Pt/Pt(100), single adatom / r2SCAN+rVV10 / distance to the nearest Pt atom (at the easiest hop's saddle): 2.45 Å / height above the clean surface's outermost atom (at the easiest hop's saddle): 1.87 Å / Bader charge (at the easiest hop's saddle): -0.06 e / magnitude of its Hirshfeld spin moment (at the easiest hop's saddle): 0.00 μB